formula	symmetry	method	volumetric mass density [g/cc]	formation energy with respect to competing phases [meV/atom]	DOS at the Fermi level [per eV per atom]
AsTeSe4	C2/m	r²SCAN+D4	5.69	78	0.46